Calculated properties

Sr3Te2S (space group No. 139)
functional: r2SCAN+rVV10
remark: without LO-TO splitting
highest phonon wavenumber at q = 0 (without LO–TO splitting): 216 cm⁻¹

Cd2P3I (space group No. 15), positive charge carriers (holes)
functional: r2SCAN with spin–orbit coupling
thermopower at 600 K for a doping level of 1e+18 cm⁻³: 642 μV/K
thermopower at 600 K for a doping level of 1e+19 cm⁻³: 445 μV/K
thermopower at 600 K for a doping level of 1e+20 cm⁻³: 258 μV/K
thermopower at 600 K for a doping level of 1e+21 cm⁻³: 111 μV/K

ZrF4 (zirconium tetrafluoride) (space group No. 2), T = 300 K
functional: DFT (r2SCAN)
phonon frequency at 50% of cumulative κ_lat (grain size 100 nm): 75 cm⁻¹
phonon frequency at 90% of cumulative κ_lat (grain size 100 nm): 274 cm⁻¹

CdGaSbTe (space group No. 160)
functional: DFT (r2SCAN)
Fröhlich effective mass for holes: 0.28 mₑ
electron Fröhlich mass: 0.032 mₑ